[r2SCAN on HSE06 geometries] 4H-SiC [P63mc], Mg on Si's site next to vanadium (V, which isn't a vacancy) on Si's site, 4H polytype, charge 0, spin 1/2, on the hexagonal site of Si and the quasi-cubic site of Si, about C1 symmetry, nucleus: Mg with 4 C at 2.06 to 2.16 Å, part of the defect, 2.16 Å from the atom with the most spin: ²⁵Mg quadrupolar coupling constant C_Q = -11.9 MHz, Voronoi atomic spin population ρ = 0.048 electrons
[r2SCAN] one H atom captured in an O vacancy in a-InSiZnO_x (In:Si:Zn = 3:1:2), 0 charge state, H–Zn and H–In bond lengths 1.58 and 2.06 Å, shortest H···O distance 2.63 Å (remark: a learned potential made the glass): Bader charge of H = -0.41 e
[RPBE//rev-vdW-DF2] cleavage of chlorine from surface-bound SiCl2F2, with SiClF2 and Cl both staying adsorbed, on Mo5Si3(110) terminated by silicon: transition-state energy relative to the gas-phase reactant = 0.96 eV
[r2SCAN + defect scattering theory] AuAl [P21/m], interstitial C next to a vacancy of Al, vacancy on the 2e Al site whose nearest neighbor is Au at 2.59 Å, cell with β = 92° (remark: not checked against measurements; may depend on the cell's size; only metastable, as the same atoms are lower as a pair): orientationally averaged specific residual resistivity (dilute limit) = 41.9 μΩ cm per at.%, a-axis residual resistivity per atomic percent in the dilute limit = 63.5 μΩ cm per at.%, residual resistivity increase per at.% of defects along [010], dilute limit = 39.0 μΩ cm per at.%, specific residual resistivity along the c axis (dilute limit) = 23.2 μΩ cm per at.%
[r2SCAN] α-quartz SiO2, substitutional Zr impurity at the Si site complexed with a substitutional N impurity at the O site, charge +1, atom: Zr with 6 O at 1.91 to 2.66 Å and 1 N at 2.06 Å, part of the defect: Zr Bader charge q (ground state) = 2.57 e
[PBEsol] Y-doped wurtzite AlN with Y on 8.33% of cation sites, filling adjacent (0001) planes one after another, stress-free Al44Y4N48 supercell, coherent polarization reversal via the layered hexagonal structure (remark: not checked against measurements): ΔE_sw (switching barrier) = 186.7 meV per formula unit, ΔE between final and initial polarization states, E_final − E_initial, with dopants kept on their original sites = 0.0 meV per formula unit
[r2SCAN] Nb4N3 [I4/mmm], H trapped at a vacancy of N, the lowest of the inequivalent N sites, H next to 6 Nb (remark: not checked against measurements; a site further from the vacancy may bind it more): vacancy trapping energy of interstitial hydrogen neglecting zero-point energy (positive when trapping is favorable) = 0.04 eV, binding energy E_b between the vacancy and the H interstitial (zero-point vibrations included, positive if binding is favourable) = 0.01 eV
[r2SCAN+rVV10] AlN(10-10) with each topmost Al capped by one OH and each topmost N by one H, etch step *Al + *NH + HF(g) + HF(g) → *Al-F + *NH-H + HF(g) (HF splitting its H-F bond over Al and NH, with a second HF as the proton's relay), in-plane cell area of 0.93 nm² (remark: other bonds change too; the surface is metastable, as it has a lower form): zero-point energy correction to the reaction energy from separated reactants to separated products = 0.12 eV
[HSE06 on r2SCAN geometries] non-crystalline Ga-Zn oxide of metal composition Ga:Zn = 1:1, O atom (bonded to 2 Ga and 1 Zn at 1.83 to 2.03 Å), pristine, quenched model 5 (remark: such values missed their lab check; a learned potential made the glass): C_Q(¹⁷O) = -3.14 MHz
[HSE06//r2SCAN+rVV10] β-Si3N4(10-10) with 4.5 NH2 per nm² and 4.5 NH per nm², after exchanging 3.0 NH2 per nm² for Br, reaction NH2(surface) + 1/2 Br2(g) → Br(surface) + 1/2 N2(g) + H2(g), cell area 1.32 nm² (remark: not checked against measurements): mean energy of reaction for building up this coverage from zero = 0.53 eV
[r2SCAN] Ta [Im-3m], P at an interstitial site, most favorable position, P 6-fold coordinated by Ta: Bader charge on P = -1.67 e, Bader atomic volume of phosphorus = 16.5 Å³
[ωB97X-D3(BJ)] the transition state of the gas-phase protolysis W(CH3)5(OH) + H2O → W(CH3)4(OH)2 + CH4, singlet path: d(H–C) of the forming bond = 1.39 Å, BO_Mayer(H–C) of the forming bond = 0.42
[PBEsol] perovskite BaTiO3 with 1 Cd for Ba in 8 formula units, stress-free, space group Amm2, pseudocubic axes a ≤ b ≤ c (remark: not checked against measurements; functionals give different space groups): unit cell parameter a = 3.922 Å, b = 4.008 Å, lattice parameter c = 4.008 Å, unit-cell volume per formula unit (V/Z) = 63.00 Å³, average bond angle at anions shared by neighboring octahedra = 171.0 °, largest cell-angle deviation Δθ_max from 90° = 0.5 °
[G0W0@ωB97X-D3(BJ)//ωB97X-D3(BJ)] gaseous In(NMe2)2, name: bis(dimethylamido)indium (remark: not checked against measurements): binding energy of occupied level 1, counted from the highest, with levels of like energy grouped = 7.3 eV, binding energy of occupied level 2, counted from the highest, with levels of like energy grouped = 7.8 eV, binding energy of occupied level 3, counted from the highest, with levels of like energy grouped = 8.4 eV, binding energy of occupied level 4, counted from the highest, with levels of like energy grouped = 10.3 eV, binding energy of occupied level 5, counted from the highest, with levels of like energy grouped = 10.6 eV, binding energy of occupied level 6, counted from the highest, with levels of like energy grouped = 12.0 eV
[G0W0@ωB97X-D3(BJ)//ωB97X-D3(BJ)] gaseous Hdmamp, name: 1-dimethylamino-2-methyl-2-propanol: binding energy of occupied level 13, counted from the highest, with levels of like energy grouped = 18.7 eV, binding energy of occupied level 14, counted from the highest, with levels of like energy grouped = 20.0 eV
[HSE06] H interstitial near the Al2SiO5/GaN(0001) interface, Al2SiO5/GaN(000-1) (N face) interface 2, 5.1 Å into the GaN, 1 N bonded at q = +1, 3 Ga bonded at q = -1 (remark: one site in one model; this method missed its lab check): U_eff (q = 0) = -2.44 eV